formula	space group	system	theory	remark	result
Al1 Li2 Zn3	R3̄m	-	vdW-DF2	-	density of electronic states g(E) within roughly 0.4 eV on either side of the Fermi level 0.309 states/eV per atom
A15 Cr₃Si	-	-	DFT-PBEsol	-	density of electronic states g(E) within roughly 0.4 eV on either side of the Fermi level 0.686 states/eV per atom; max. Γ phonon freq. (computed cell) 425.8 1/cm
CuCN2	Cmcm	-	r2SCAN-L	doubtful: a missing or small moment may come from starting with too little spin, or none	density of electronic states g(E) within roughly 0.4 eV on either side of the Fermi level 0.540 states/eV per atom
HfTi2C3	P-3m1	at 15 GPa	optB88-vdW	-	density of electronic states g(E) within roughly 0.4 eV on either side of the Fermi level 0.132 states/eV per atom
Fe1 Nb1 Ti2 V2	C2/m	-	DFT-r2SCAN	-	density of electronic states g(E) within roughly 0.4 eV on either side of the Fermi level 0.923 states/eV per atom; max. Γ phonon freq. (computed cell) 378.9 1/cm; ΔE_mix vs. R3̄m Ti₂V₃Fe and R3̄m Ti₂Nb₃Fe 27.70 meV/atom
Al3 Co5	Im3̄m	-	DFT-PBEsol	-	density of electronic states g(E) within roughly 0.4 eV on either side of the Fermi level 0.894 states/eV per atom; spin polarization near EF -33.67 %; maximum spin magnetic moment on a single atom 1.678 μ_B
B2 F8 Ta1	C2/m	-	rev-vdW-DF2	doubtful: a missing or small moment may come from starting with too little spin, or none	density of electronic states g(E) within roughly 0.4 eV on either side of the Fermi level 0.584 states/eV per atom
Hf1 N3 Ti1 Zr1	P6̄m2	-	rev-vdW-DF2	-	density of electronic states g(E) within roughly 0.4 eV on either side of the Fermi level 0.290 states/eV per atom
TaNb5S6	P-31m	+3% biaxial strain in the (0001) plane, other dimensions held	r2SCAN+SOC	-	density of electronic states g(E) within roughly 0.4 eV on either side of the Fermi level 0.637 states/eV per atom; strain energy Es 32.52 meV/atom; average of the two in-plane principal stresses (tension taken as positive) 10.54 GPa
Al2 Ge3 Hf4 Si1	Cm	-	r2SCAN+SOC	-	density of electronic states g(E) within roughly 0.4 eV on either side of the Fermi level 0.363 states/eV per atom; ΔE_mix vs. Immm Hf₂AlSi₂ and Immm Hf₂AlGe₂ 4.218 meV/atom
Mo1 Se8 Sn2 W1	P3m1	on the lattice of Sn2WMoS8	DFT (LDA)	-	density of electronic states g(E) within roughly 0.4 eV on either side of the Fermi level 0.302 states/eV per atom
β-Sn	-	-	DFT-PBEsol	-	density of electronic states g(E) within roughly 0.4 eV on either side of the Fermi level 0.497 states/eV per atom